Simulation summary

Ir(111), with a quarter layer of O in fcc hollows (2×2), surface Ir atom (bonded to 9 Ir, and to P of the adsorbate; 1.1 Å below the adsorbate-free surface's top heavy atom) beside intact adsorbed PH3, coverage 0.98 per nm²; PBEsol ΔSCF on r2SCAN+rVV10 geometries (remark: its lab check passed, but had no case like this; at best metastable, as a reacted form is lower); EB(Ir 4f7/2) (EF = 0, calibrated to one experimental line): 60.55 eV; ΔEB(Ir 4f7/2) relative to the substrate line: -0.26 eV